We ran r2SCAN on MnGe (space group P213) (at 600 K) and found that its median mean free path (MFP) of heat-conducting phonons is 14 nm, its median velocity of the phonons responsible for heat conduction is 2.5 km/s and its median lifetime of the phonons responsible for heat conduction is 4.0 ps.
We ran r2SCAN on the potassium lithium iridium oxide K3LiIrO4 (space group C2/c) (at 300 kelvin) and found that its κph ∥ a is 2.0 W/mK, its lattice thermal conductivity along [010] is 1.0 W/mK and its lattice part of the thermal conductivity along c is 1.5 W/mK.